First-principles data

HSE06+MBD-FI (on r²SCAN+D4's structures) predicts that CdAlCl4 (P-1, No. 2) (scheme: MBD-FI, parts: layers) has an exfoliation energy E_exf from HSE06 with the MBD-FI dispersion correction of 6.6 meV/Å².